DFT results

Calculations on the reaction Al(hfac)I* → Al(hfac)* + I* on Al/Cu-terminated η2-CuAl(001) (axes b < c < a) (hfac: hexafluoroacetylacetonate) with r2SCAN+rVV10//rev-vdW-DF2 (remark: this method puts whole depositions too far uphill) yield a reaction energy with each species adsorbed separately of 0.56 eV.
Calculations on CH2CH* → C2H2* + H* over the clean Al-terminated D023-ZrAl3(110) surface with rev-vdW-DF2 (remark: not checked against measurements) yield a reaction energy with each species adsorbed separately of -0.18 eV.